First-principles data

At the r²SCAN+rVV10 level, Na2USnSe4 in P2/m shows a ΔE_f of -1.2 eV atom⁻¹. According to r²SCAN+U+rVV10, CsAgFeCl6 in C2 has a ΔE_f of -1.1 eV atom⁻¹. At the r²SCAN level, Ra3Sc2O5F2 in I4/mmm shows a ΔE_f of -3.6 eV atom⁻¹. At the r²SCAN level, SrAgAu2In in I-4m2 shows a ΔE_f of -0.5 eV atom⁻¹. At the r²SCAN level, YCo in Pm-3m shows a ΔE_f of -0.1 eV atom⁻¹. At the r²SCAN+rVV10 level, C24H38Cu4I6N4O4 in P-1 shows a ΔE_f of -0.2 eV atom⁻¹. According to r²SCAN, MnPt15Cu4 in P4/mmm has a ΔE_f of -0.2 eV atom⁻¹. At the r²SCAN level, La2Pt6Al in P-3m1 shows a ΔE_f of -1.1 eV atom⁻¹. According to r²SCAN, Cu6AuAl2 in P-1 has a ΔE_f of -0.2 eV atom⁻¹. At the r²SCAN level, Ba2Cu3 in R-3m shows a ΔE_f of 0.1 eV atom⁻¹. At the r²SCAN level, CeNiAsO in P4/nmm shows a ΔE_f of -2.0 eV atom⁻¹. According to r²SCAN, Mg4CuZn2 in R-3m has a ΔE_f of 0.0 eV atom⁻¹.